Calculated properties

LAK on r2SCAN geometries predicts that an O atom (neighbours Ga at 1.85 Å (which has 4 O), Ga at 1.86 Å (4 O), Zn at 1.99 Å (4 O); 2.59 Å from the defect) at an O vacancy (charge +1; the missing O was bonded to 2 In and 2 Zn; nearest metals Zn at 1.9 Å, Zn at 2.0 Å, In at 2.4 Å, In at 2.5 Å and Ga at 3.3 Å) in In-Ga-Zn oxide (amorphous, 2:1:1 metal atomic ratio) (remark: a learned potential made the glass; it may ionize in a larger cell; this form is never the stable one in HSE06) has a site-projected s spin magnetisation (PAW sphere) of 0.003 electrons and a np↑ − np↓ within the atomic PAW sphere of 0.025 electrons.

r²SCAN gives a Ga atom (neighbours O at 1.85, 1.86 and 1.90 Å; nearest metal In at 3.03 Å; 1.81 Å from the defect) with the most spin in its sphere at an O vacancy (charge +1; the missing O was bonded to 2 In, 1 Ga and 1 Zn; nearest metals Ga at 1.8 Å, In at 2.2 Å, In at 2.6 Å, Zn at 2.7 Å and Ga at 3.7 Å) in In-Ga-Zn oxide (amorphous, 3:1:2 metal atomic ratio) (remark: a learned potential made the glass; it may ionize in a larger cell; this form is never the stable one in HSE06) a site-projected s spin magnetisation (PAW sphere) of 0.131 electrons, a np↑ − np↓ within the atomic PAW sphere of 0.109 electrons and a d spin density integrated over the atom's PAW sphere of 0.002 electrons.

LAK on r2SCAN geometries predicts that an In atom (neighbours O at 2.07, 2.07, 2.09, 2.21 and 2.41 Å; nearest metal Zn at 2.89 Å; 4.46 Å from the defect) at an O vacancy (charge +1; the missing O was bonded to 1 In and 3 Zn; nearest metals Zn at 1.6 Å, Zn at 1.9 Å, In at 2.5 Å, Zn at 3.2 Å and Zn at 3.5 Å) in In-Ga-Zn oxide (amorphous, 2:1:2 metal atomic ratio) (remark: a learned potential made the glass; this form is never the stable one in HSE06) has a site-projected s spin magnetisation (PAW sphere) of 0.002 electrons, a np↑ − np↓ within the atomic PAW sphere of 0.001 electrons and a d spin density integrated over the atom's PAW sphere of 0.000 electrons.

r²SCAN gives a Ga atom (neighbours O at 1.85, 1.89, 1.92, 1.97 and 2.11 Å; nearest metal Ga at 2.91 Å; 4.99 Å from the defect) at an O vacancy (charge +1; the missing O was bonded to 1 In and 3 Ga; nearest metals Ga at 1.9 Å, Ga at 2.2 Å, Ga at 2.3 Å, In at 2.5 Å and Ga at 3.4 Å) in a-InGaO (In:Ga = 1:5) (remark: a learned potential made the glass; this form is never the stable one in HSE06) a site-projected s spin magnetisation (PAW sphere) of 0.006 electrons, a np↑ − np↓ within the atomic PAW sphere of 0.004 electrons and a d spin density integrated over the atom's PAW sphere of 0.001 electrons.

HSE06 on r2SCAN geometries predicts that an In atom (neighbours O at 2.07, 2.12 and 2.15 Å; nearest metal Ga at 3.15 Å; 1.52 Å from the defect) with the most spin in its sphere at an O vacancy (charge +1; the missing O was bonded to 2 In and 1 Zn; nearest metals In at 1.5 Å, In at 2.5 Å, Zn at 2.7 Å, Ga at 3.2 Å and In at 3.5 Å) in In-Ga-Zn oxide (amorphous, 3:1:1 metal atomic ratio) (remark: a learned potential made the glass; this form is never the stable one in HSE06) has a site-projected s spin magnetisation (PAW sphere) of 0.232 electrons, a np↑ − np↓ within the atomic PAW sphere of 0.100 electrons and a d spin density integrated over the atom's PAW sphere of -0.002 electrons.

LAK on r2SCAN geometries gives a Ga atom (neighbours O at 1.87, 1.90, 1.96, 1.96 and 2.02 Å; nearest metal In at 2.95 Å; 4.26 Å from the defect) at interstitial H (charge 0; as H on metal; nearest metals Zn at 1.8 Å, Ga at 2.7 Å, Zn at 2.8 Å, Ga at 3.1 Å and Ga at 3.2 Å) in a-InGaZnO4 cooled at a rate of 3 × 10¹² K/s (remark: a learned potential made the glass; this form is never the stable one in HSE06) a site-projected s spin magnetisation (PAW sphere) of 0.000 electrons, a np↑ − np↓ within the atomic PAW sphere of 0.002 electrons and a d spin density integrated over the atom's PAW sphere of 0.002 electrons.

HSE06 on r2SCAN geometries gives an In atom (neighbours O at 2.00, 2.06, 2.09 and 2.13 Å; nearest metal Zn at 3.06 Å; 2.46 Å from the defect) at an O vacancy (charge +1; the missing O was bonded to 3 In and 1 Zn; nearest metals Zn at 1.8 Å, In at 2.3 Å, In at 2.5 Å, In at 2.8 Å and In at 2.9 Å) in In-Ga-Zn oxide (amorphous, 5:1:6 metal atomic ratio) (remark: a learned potential made the glass; it may ionize in a larger cell; this form is never the stable one in HSE06) a site-projected s spin magnetisation (PAW sphere) of 0.004 electrons, a np↑ − np↓ within the atomic PAW sphere of 0.003 electrons and a d spin density integrated over the atom's PAW sphere of 0.002 electrons.

r²SCAN gives a Ga atom (neighbours O at 1.86, 1.87, 1.87 and 1.88 Å; nearest metal Ga at 2.84 Å; 4.26 Å from the defect) at an O vacancy (charge +1; the missing O was bonded to 2 Ga and 2 Zn; nearest metals Zn at 1.9 Å, Ga at 2.0 Å, Ga at 2.5 Å, Zn at 2.6 Å and Zn at 3.1 Å) in a-GaZnO (Ga:Zn = 1:1) (remark: a learned potential made the glass; this form is never the stable one in HSE06) a site-projected s spin magnetisation (PAW sphere) of 0.004 electrons, a np↑ − np↓ within the atomic PAW sphere of 0.005 electrons and a d spin density integrated over the atom's PAW sphere of 0.001 electrons.